formula & case & method & remark & result \\
\hline
ligand loss on Rh(100) (Rh(acac)3* → Rh(acac)2* + acac*) & acac: acetylacetonate & rev-vdW-DF2 & this method missed its lab check; DFT didn't follow the whole path & forward barrier E$_{a}$,fwd, referenced to the adsorbed reactant 0.63 eV; transition-state energy relative to the gas-phase reactant -2.22 eV \\
reaction RuCp2* → Ru(cyclo[CCHCHCHCH])(Cp)* + H* on Ru(0001) precovered with 7.5 CO per nm² & 1.59 nm² cell & rev-vdW-DF2 & this method missed its lab check on clean surfaces' barriers & forward barrier E$_{a}$,fwd, referenced to the adsorbed reactant 0.42 eV; change in transition-state energy from the clean surface, with both energies relative to the gas -0.28 eV \\
the reaction IrCp(CO)2* → Ir(cyclo[CCHCHCHCH])(CO)2* + H* on Ir(211) precovered with 1.6 (Cp) per nm² & 1.82 nm² cell & RPBE//rev-vdW-DF2 & - & forward barrier E$_{a}$,fwd, referenced to the adsorbed reactant 0.56 eV; transition-state energy relative to the gas-phase reactant -1.57 eV; change in transition-state energy from the clean surface, with both energies relative to the gas 0.45 eV \\